compound; symmetry; method; computed E_g (direct) [eV]
RbKTcBr6; #163; DFT-HSE06; 2.86